First-principles data

an extra Al atom in amorphous Ru50Ta50, relaxed from the largest voids, mean over sites by PBEsol on r2SCAN geometries (remark: not checked against measurements; a learned potential made the glass) -> insertion energy relative to bulk Al -0.34 eV, saddle-point energy of the lowest-barrier hop relative to bulk Al 0.99 eV
Al (aluminum) [#225], O at a vacancy trap site, relative to the vacancy-free host, O adjacent to 3 Al, H2O as O source and H2 as by-product by r²SCAN (remark: not checked against measurements) -> solution energy without ZPE correction -0.41 eV, ZPE-corrected solution energy -0.63 eV